Simulation summary

According to rev-vdW-DF2, CO adsorbed on Rh(111) precovered with 6.0 CO per nm² (1.01 nm² cell) has a shortest interfacial C–Rh bond, adsorbate C to surface Rh of 1.85 Å and a C-O bond length of the adsorbed species of 1.15 Å.